DFT results

- Cu2AgSbO4 (Immm): r²SCAN+rVV10 crystal density 6.43 g/cm^3, formation energy ΔE_cp relative to the most competing phases 299 meV per atom, cohesive energy of the solid 3.91 eV atom⁻¹, total density of states (TDOS) at E_F 0.24 per eV per atom
- PbFe2TeO6 (Cmc21): r²SCAN+U shear modulus G 46 GPa, E 117 GPa